{"formula": "trigonal ordered Ga0.875Al0.125S", "sg": "P3m1", "case": "-1% uniaxial strain parallel to [11-20]", "xc": "PET-MAD-S 1.6+D3(BJ) (machine-learned potential)", "energy relative to the unstrained cell [meV/atom]": 0.694, "uniaxial stress, positive in tension [GPa]": -1.087}
{"formula": "Nb2V3Fe", "sg": "R-3m", "case": "-3% biaxial strain in the (0001) plane", "xc": "hybrid DFT (HSE06)", "energy relative to the unstrained cell [meV/atom]": 25.91, "mean in-plane stress, positive in tension [GPa]": -9.899}
{"formula": "rhombohedral BaAlGaB2O7", "sg": "R3", "case": "+2.4% uniaxial strain parallel to [11-20]", "xc": "r²SCAN+D4", "energy relative to the unstrained cell [meV/atom]": 2.583, "uniaxial stress, positive in tension [GPa]": 2.825}
{"formula": "rhombohedral BiAlO3", "sg": "R3c", "case": "(11-20) biaxial strain, ε = +0.8%", "xc": "optB88-vdW", "energy relative to the unstrained cell [meV/atom]": 1.170, "mean in-plane stress, positive in tension [GPa]": 2.024}